Simulation summary

In3AsSb2 in I-4m2, +0.75% biaxial strain in the (100) plane; LAK; calculated smallest direct gap: 0.153 eV
ordered GaTe0.25Se0.5S0.25 in P3m1; GW (G₀W₀@PBEsol); calculated smallest direct gap: 1.230 eV
Se5S in P1, uniaxial strain ∥ [001]: -2%; r2SCAN+D3(BJ); calculated smallest direct gap: 1.508 eV
ordered Si0.5Ge0.25Sn0.25 in P-4m2, ε = -3% along [001], all other strain components zero; r²SCAN; calculated smallest direct gap: 0.351 eV